* α-cristobalite SiO2(101) surface with 4.9 single silanol groups per nm², band of the bend of OH bonded to Hf and Ti (one mode per cell) at the reacting site after the step Hf-O-H* + TiCl4 → Hf-O-TiCl3* + HCl (earlier: HfCl4 binds at O-H and loses Cl as HCl, then H2O replaces the grafted group's Cl with OH, releasing HCl (three times)), supercell cross-section 1.6 nm²: rev-vdW-DF2 (remark: not checked against measurements; the product may have lower forms) infrared intensity (per cell, field normal to the surface) 91 km/mol